DFT results

Ga4NP2Sb (P3m1) by HISS (remark: without LO-TO splitting) → highest Γ-point phonon frequency 644 1/cm
C11b AlCr2 (I4/mmm), uniaxially strained by +2% along [100] by HSE (remark: without LO-TO splitting) → highest Γ-point phonon frequency 433 1/cm
LuSc2In2N5 (Imm2) by GGA-PBEsol (remark: without LO-TO splitting) → highest Γ-point phonon frequency 594 1/cm
SiGe4C (P3m1) by HSE (remark: without LO-TO splitting) → highest Γ-point phonon frequency 660 1/cm
ScYSi2 (Amm2), keeping the YScGe2 lattice by GGA-PBEsol (remark: without LO-TO splitting) → highest Γ-point phonon frequency 338 1/cm
Pt2NbSe4Te2 (C2/m), keeping the VPt2Se4Te2 lattice by r2SCAN+rVV10 (remark: without LO-TO splitting) → highest Γ-point phonon frequency 203 1/cm
NiAs-type ScTe, ε = +3% along [11-20], all other strain components zero by GGA-PBEsol (remark: without LO-TO splitting) → highest Γ-point phonon frequency 217 1/cm
Ba2CrSbO6 (Fm-3m), +0.75% biaxial strain in the (111) plane by PET-OMat-S (machine-learned potential) (remark: without LO-TO splitting) → highest Γ-point phonon frequency 700 1/cm
Nb2WCN2 (Amm2), +1.5% shear strain between [010] and [001] by GGA-PBEsol (remark: without LO-TO splitting) → highest Γ-point phonon frequency 637 1/cm
SrBr2 (Fm-3m), keeping the BaBr2 lattice by PET-OMAD-S (machine-learned potential) (remark: without LO-TO splitting) → highest Γ-point phonon frequency 89 1/cm
AgCs2As (Cmcm), +3% equibiaxial strain in (001) by GGA-PBEsol (remark: without LO-TO splitting) → highest Γ-point phonon frequency 217 1/cm
AlAsSiSe (P3m1), uniaxially strained by +1% along [11-20] by rVV10 (remark: without LO-TO splitting) → highest Γ-point phonon frequency 475 1/cm